Computed values

Ag2CdGeSe2Te2 (Fmm2) | r2SCAN | unit-cell parameter a 8.573 Å | b-axis length 8.823 Å | unit cell dimension c 12.38 Å | calculated density 5.772 g/cm^3 | mean NN distance 2.557 Å
PtGe6S2Se5 (C2/m), at 0.5 GPa | PBEsol | average volume per atom 20.4 Å³/atom
magnesium pyroarsenate (Mg2As2O7) (P-1) | r2SCAN | calculated minimum vertical band gap 4.124 eV
hexagonal Ge2Bi2Te5 (P-3m1), under biaxial strain of -0.8% in the (0001) plane | LDA (remark: doubtful) | CBM effective mass 0.09 mₑ
HfTi2C4 (Immm) | PBEsol | heat of formation -0.20 eV atom⁻¹
sodium carbide (NaC) (I4_1/acd) | TASK | calculated bandgap energy 4.61 eV
LiMnAs (P4/nmm) | PBEsol (remark: not the ground state) | calculated density 5.057 g/cm^3 | mean NN distance 2.427 Å | unit-cell parameter a 3.827 Å | unit cell dimension c 6.133 Å | average distance from the As site to its 8 nearest neighbors 2.454 Å [measured: LiMnAs (LiMnP type, P4/nmm): density 4.02 g/cm³ (measured density)]
Nb8Pt (Fmmm) | r2SCAN | incompressibility 193 GPa